Crystal, System, Method, Remark, 2D elastic constant C11 of one layer [N/m], 2D elastic constant C12 of one layer [N/m]
R-type 2L-WS2 in a sliding-induced stacking transition from AbA BcB to AbA CaC, "εxx = εyy = -4%, atomic planes listed from the bottom, A/B/C for anions and a/b/c for cations", DFT-LDA, not checked against measurements, 213.8, 40.8
R-type 2L-MoS2 in a sliding-induced stacking transition from AbA BcB to AbA CaC, "P⊥ = 4 GPa, sites bottom → top, anions uppercase", DFT-LDA, not checked against measurements, 146.7, 33.5
AP-stacked bilayer PtSe2 along the sliding path from AbC AcB to AbC BaC, "εxx = εyy = -2%, atomic planes listed from the bottom, A/B/C for anions and a/b/c for cations", DFT-LDA, not checked against measurements, 77.1, 24.9
AP-stacked bilayer HfS2 along the sliding path from AbC AcB to AbC BaC, "bottom-up stacking notation, uppercase anions", r2SCAN+rVV10, not checked against measurements, 90.8, 16.0
R-type 2L-MoSe2 in a sliding-induced stacking transition from AbA BcB to AbA CaC, "εxx = εyy = -2%, atomic planes listed from the bottom, A/B/C for anions and a/b/c for cations", DFT-LDA, not checked against measurements, 145.1, 28.9
AP-stacked bilayer ZrSe2 along the sliding path from AbC AcB to AbC BaC, "P⊥ = 8 GPa, sites bottom → top, anions uppercase", DFT-LDA, not checked against measurements, 70.2, 13.5
an antiparallel bilayer of PtS2 sliding from AbC AcB to AbC BaC stacking, "under a vertical pressure of 4 GPa, sites lettered from the bottom, anions in capitals", r2SCAN+rVV10, not checked against measurements, 96.4, 26.7
parallel-aligned bilayer H-MoTe2 during the sliding transition from AbA-BcB to AbA-CaC, "P⊥ = 1 GPa, sites bottom → top, anions uppercase", r2SCAN+rVV10, not checked against measurements, 90.9, 20.8
bilayer α-In2Se3 with oppositely polarized layers (tetrahedral sides inward) sliding from AcBbA BcCaB into AcBbA CaAbC registry, "P⊥ = 1 GPa, sites bottom → top, anions uppercase", rev-vdW-DF2, not checked against measurements, 66.2, 25.6
"sliding vdW homobilayer of InSe (0° twist, initial stacking AbbA BccB, final stacking AbbA CaaC)", "εxx = εyy = +1%, atomic planes listed from the bottom, A/B/C for anions and a/b/c for cations", DFT-LDA, not checked against measurements, 54.0, 14.4
R-type 2L-WSe2 in a sliding-induced stacking transition from AbA BcB to AbA CaC, "bottom-up stacking notation, uppercase anions", DFT-LDA, not checked against measurements, 133.7, 23.4
a bilayer of α-In2Se3-type In2S3 (fourfold side down) on α-In2Se3-type In2S3 (fourfold side up) sliding from AcBbA BcCaB to AcBbA CaAbC stacking, "sites lettered from the bottom, anions in capitals", DFT-LDA, not checked against measurements, 82.9, 33.3